With GGA-PBEsol, we obtain for InGaSb2 in Cm a heat of formation of 0.00 eV per atom. Calculations on ordered Hf0.25Ti0.25Zr0.5O2 in C222 with GGA-PBE yield a heat of formation of -3.37 eV per atom. Calculations on AgCuNiSn in F-43m with GGA-PBEsol (remark: doubtful: it includes the strain energy of another functional's geometry) yield a heat of formation of -0.02 eV per atom. With PET-MAD-S 1.6 (machine-learned potential), we obtain for BaSrBi in Imm2 a heat of formation of -0.97 eV per atom. Calculations on La2CuSi in P4/mmm with MACE-MPA-0 (machine-learned potential) yield a heat of formation of -0.34 eV per atom. Calculations on ordered Hf0.5Zr0.5Fe2 in P-6m2 with PET-OMat-S (machine-learned potential) yield a heat of formation of -0.29 eV per atom. Calculations on TiSSe in P3m1 with GGA-PBEsol (remark: doubtful: it includes the strain energy of another functional's geometry) yield a heat of formation of -1.26 eV per atom. Calculations on Al2Ga4P2As3Sb in Cm with SCAN (remark: doubtful: it includes the strain energy of another functional's geometry) yield a heat of formation of -0.39 eV per atom. With PBEsol+D3(BJ), we obtain for ordered GaTe0.5Se0.125S0.375 in P3m1 (remark: doubtful: it includes the strain energy of another functional's geometry) a heat of formation of -0.41 eV per atom. Calculations on an ultrathin sheet of yttrium monochloride in R-3m (1 layer thick) with r²SCAN+D3(BJ) yield a heat of formation of -1.70 eV per atom. With GGA-PBEsol, we obtain for an ultrathin sheet of ordered Hf0.5Zr0.5Se3 a heat of formation of -1.05 eV per atom. Calculations on GST124 in R3m with LDA yield a heat of formation of -0.11 eV per atom. In the lab, GeSb2Te4 (phase not stated) shows a formation enthalpy of -92 kJ/mol, or -0.136 eV/atom.